HSE06 ΔSCF on r2SCAN+rVV10 geometries run on OH-terminated amorphous HfO2 (6.7 OH nm⁻²), surface Hf atom (bonded to 6 O, and to Cl of the adsorbate; 3.1 Å below the adsorbate-free surface's top heavy atom) beside the adsorbed product of the step O-H* + O-HfCl3* → (O)2HfCl2* + HCl (earlier: HfCl4 binds at O-H and loses Cl as HCl), coverage 0.84 per nm² (remark: its lab check passed, but had no case like this; one small patch, and a learned potential made the glass; its calibration, in a metal, may not carry over; the product may have lower forms; less sure for a transition metal in a compound) finished: binding energy E_b of the hafnium 4f7/2 level with respect to the vacuum level of the surface without adsorbates (calibrated to one measured line) = 20.94 eV